Simulation summary

Task: estimate the r2SCAN result for Hᵢ⁰ in InAlGa₂O₆ (P1) (30-atom cell, chemical potentials of the pure elements).
Answer: defect formation enthalpy ΔH_f 1.37 eV

Task: estimate the LDA result for Scᵢ⁰ in Sc₂O₃ (scandium(III) oxide) (R3̄c) (40-atom cell, O-rich growth conditions) (remark: doubtful: it includes the strain energy of another functional's geometry).
Answer: defect formation enthalpy ΔH_f 10.96 eV

Q: What does PBEsol give for a neutral P-on-Ga antisite in GaAl2As2P (P3m1) (24-atom cell, from the pure elements)?
A: The defect formation enthalpy ΔH_f is 2.21 eV.

Q: What does PET-MAD-S 1.6 (machine-learned potential) give for a neutral Hf vacancy in HfZr3CN3 (Pmmm) (32-atom cell, from the pure elements)?
A: The defect formation enthalpy ΔH_f is 3.11 eV.

Q: What does PBE+D3(BJ) give for Al_Ga⁰ (6-fold site) in GaAlO₃ (P1) (30-atom cell, chemical potentials of the pure elements) (remark: doubtful: it includes the strain energy of another functional's geometry)?
A: The defect formation enthalpy ΔH_f is -3.01 eV.

Task: estimate the PET-OMat-S (machine-learned potential) result for Zr_Ti⁰ in ZrTiN₂ (R3̄m) (28-atom cell, chemical potentials of the pure elements).
Answer: defect formation enthalpy ΔH_f -0.01 eV

Q: What does PBE give for a neutral Zn vacancy (next to 2 S and 2 Se) in Zn4S3Se (Amm2) (48-atom cell, from the pure elements) (remark: doubtful)?
A: The defect formation enthalpy ΔH_f is 3.47 eV.

Task: estimate the r2SCAN+D3(BJ) result for V_I⁰ in SbTe₂I (Pmma) (32-atom cell, chemical potentials of the pure elements) (remark: doubtful: it includes the strain energy of another functional's geometry).
Answer: defect formation enthalpy ΔH_f 1.88 eV

Task: estimate the rev-vdW-DF2 result for V_Ta⁰ (site 1 of 3) in ZrTa₅C₆ (P3̄m1) (36-atom cell, chemical potentials of the pure elements) (remark: doubtful: it includes the strain energy of another functional's geometry).
Answer: defect formation enthalpy ΔH_f 4.54 eV

Task: estimate the r2SCAN result for V_Sb⁰ in CuMnSb (I4̄m2) (24-atom cell, chemical potentials of the pure elements) (remark: doubtful: it includes the strain energy of another functional's geometry).
Answer: defect formation enthalpy ΔH_f 2.70 eV

Task: estimate the PBEsol result for a neutral Al vacancy in Ga4AlAs5 (I-4) (40-atom cell, from the pure elements) (remark: doubtful).
Answer: defect formation enthalpy ΔH_f 3.42 eV

Task: estimate the PBE result for a neutral Ti-on-Zr antisite in ZrTi2N3 (I4/mmm) (30-atom cell, from the pure elements).
Answer: defect formation enthalpy ΔH_f -0.08 eV